1. monoclinic C5 Nb4 [Pm], nonmagnetic calculation: r²SCAN D_calc 7.02 g/cm^3, cohesive energy (E_coh) 7.37 eV atom⁻¹, D(EF) 0.30 per eV per atom
2. trigonal Ag33 Rb4 [P-3]: r2SCAN+rVV10 E_f 0.03 eV atom⁻¹
3. monoclinic Be2 Ga1 N4 P1 [Pc], (010) surface plane: r²SCAN surface energy 1.81 J m-2
4. tetragonal ordered LiPd2Ge0.5Si0.5 [P4/mmm]: r2SCAN+rVV10 E_f -0.63 eV atom⁻¹
5. tetragonal Hf3 O8 Si1 [I-42m]: HSE06 calculated lowest direct bandgap 6.56 eV, D_calc 9.07 g/cm^3, E_compound − E_competing phases 65 meV per atom
6. hexagonal Ga1 Hg2 Pt3 [P6/mmm]: r²SCAN E_f -0.36 eV atom⁻¹
7. cubic Cd1 Mn3 Te4 [P-43m]: r2SCAN+rVV10 E_f -0.53 eV atom⁻¹
8. orthorhombic N5 Ta1 Ti4 [Immm]: r²SCAN magnetization M 0.00 μB/atom
9. orthorhombic Cu1 Rb1 S3 Zr1 [Pnma]: r²SCAN G 24 GPa, elastic modulus (E) 59 GPa
10. rhombohedral Ac1 Cu3 [R-3m]: r2SCAN+rVV10 bulk modulus B0 80 GPa
11. MgF2 [P-31m]: HSE06 calculated lowest direct bandgap 9.47 eV; vs experimental value: MgF2 (P42/mnm): band gap 12.0 eV
12. orthorhombic Mg1 Pt1 Si1 [Pnma], (101) surface plane: r²SCAN work function φ 3.83 eV
13. monoclinic Al1 As2 Fe1 O8 [C2/m]: r2SCAN+U bulk modulus B0 107 GPa
14. orthorhombic Hf1 N10 Ta5 [Amm2], (302) surface plane: r²SCAN surface energy 1.08 J m-2
15. tetragonal Al1 W2 [P4/nmm]: r²SCAN bulk modulus B0 230 GPa
16. rhombohedral Ba3 S1 Se3 Sn1 [R3m]: r2SCAN+rVV10 magnetization M 0.00 μB/atom